Simulation summary

v2-sregTM predicts that the (100) surface plane of AlGa2LaMg [I-4m2] (film 8.6 angstroms in thickness) has a theoretical band gap of 0.00 eV.

HSE06 gives ordered ScAs0.5Sb0.5 [R-3m] a theoretical band gap of 0.00 eV.

r²SCAN predicts that Mn3Rh2Pt [P-3m1] has a theoretical band gap of 0.00 eV.

HSE06 gives Mg2Zn3S5 [C2] a theoretical band gap of 3.75 eV.